First-principles data

crystal, system, functional, remark, result
amorphous In-Ga-O with In:Ga = 1:1, defect-free quenched configuration #3, LAK ΔSCF on r²SCAN geometries, such values missed their lab check; a learned potential made the glass, change in the mean binding-energy difference O 1s less In 3d (relative to crystalline In2O3) 0.01 eV; change in the mean binding-energy difference O 1s less Ga 2p (relative to crystalline β-Ga2O3) -0.17 eV
amorphous WO3 slab model of tungsten native oxide with 4.1 OH/nm² relative to an amorphous SiO2 slab with 4.1 OH/nm², "initial uptake of bis(tert-butylimido)bis(dimethylamido)molybdenum with no inhibitor, precursor pressure of 10 Pa", transition-state theory on rev-vdW-DF2//r²SCAN+rVV10 (no better than guessing on published processes), "this method missed its lab check on sticking probabilities; first steps on ideal surfaces, not a film's selectivity; one patch of a glass that a learned potential made; the slab has a lower form; this approach missed its lab check on selectivity; uptake on SiO2 may be too high; uptake on oxidised W may be too high", log10 of the uptake rate on oxidised W over that on SiO2 (150 °C) 0.0; log10 of the uptake rate on oxidised W over that on SiO2 (250 °C) 0.0; log10 of the uptake rate on oxidised W over that on SiO2 (350 °C) 0.0
amorphous indium gallium zinc oxide with an atomic ratio of In:Ga:Zn = 2:1:1, "Ga atom (bonded to 4 O; 3.40 Å from the defect) at an O vacancy holding one H (charge +1; as H on metal; the missing O was bonded to 2 In and 2 Zn; nearest metals Zn at 1.8 Å, Zn at 2.0 Å, In at 2.3 Å, In at 2.6 Å and Ga at 3.4 Å)", r²SCAN, "not checked against measurements; a learned potential made the glass; without the cell's charged background, about 0.2 eV higher per unit of positive charge; with the core hole its sign may differ", initial-state Ga 1s binding-energy shift (relative to its element's mean in the defect-free film) -0.23 eV; initial-state Ga 1s binding-energy shift (relative to the same atom without the defect) 0.07 eV
4H-SiC, "Ir_{Si} center, Si(h) site, total magnetization 2 μ_B (q = -1) and 3 μ_B (q = -2)", DD-r²SCAN, such values missed their lab check, "relaxation energy (charge -1, from the geometry of charge -2) 0.29 eV; Huang Rhys factor (charge -1, from the geometry of charge -2) 3.6; effective phonon energy (charge -1, along the -1/-2 configuration coordinate) 70 meV; relaxation energy (charge -2, from the geometry of charge -1) 0.29 eV; Huang Rhys factor (charge -2, from the geometry of charge -1) 3.6; effective phonon energy (charge -2, along the -1/-2 configuration coordinate) 71 meV"
low-density amorphous InGaZnO4 (5.53 g/cm³), "O atom (bonded to 2 In, 1 Ga and 1 Zn; 3.87 Å from the defect) at interstitial H (charge -1; as H on metal; nearest metals In at 1.9 Å, In at 2.0 Å, In at 3.6 Å, In at 3.7 Å and In at 3.7 Å)", r²SCAN, such values missed their lab check; a learned potential made the glass; usually not the lowest form at this charge, quadrupole coupling C_Q of ¹⁷O -2.50 MHz; field-gradient asymmetry η 0.45
interstitial O at the Σ3 (111)[1-10] symmetric tilt grain boundary in fluorite NiSi2, 1 solute atom per 0.88 nm², GGA-PBEsol, not checked against measurements, Rice-Wang change in the work of separation per solute atom (negative if embrittling) (solute at its most stable site on either fracture surface) 0.20 eV
ligand detachment step on RuAl(100) with Al termination (Ru(CH2C(CH)CH2)(CO)3* → Ru(CO)3* + CH2C(CH)CH2*), -, rev-vdW-DF2, -, Ru-C distance in the transition state (breaking bond) 2.92 Å; magnitude of the transition state's imaginary frequency (rigid slab) 121 cm-1; net Bader charge on the adsorbate in the transition state -2.88 e; zero-point correction to the forward barrier -0.05 eV
ion-pair production in the gas phase (e + AlBr3(C2H4) → C2H4⁺ + AlBr3⁻ + e), -, B2GP-PLYP-D3(BJ)//ωB97X-D3(BJ), not checked against measurements, thermochemical threshold energy at 0 K 9.28 eV